crystal, case, theory, remark, r_min(Cu–Ir) measured from the solute [angstrom], net atomic charge of the Cu solute (Bader) [e], magnetic moment of the Cu solute (Hirshfeld) [μB], Cu solute Voronoi volume [Å³]
Cu at the coincidence boundary between Ir (111) and Ti (0001), "most stable solute site, one solute atom every 1.02 nm², 16:13 match of surface cells, rotated 13.9°, Ti strained 2.7% and 2.7% in-plane", r2SCAN, "an idealized interface, with no sites tried inside the Ti; the interface's composition is only metastable; a lower structure may exist", 2.64, 0.37, 0.00, 14.0